Simulation summary

formula	space group	case	method	surface energy [J/m2]
ordered GaP0.4As0.6	R3m	(11-20) facet, film thickness 7.9 Å	SevenNet-0+D3(BJ) (machine-learned potential)	0.85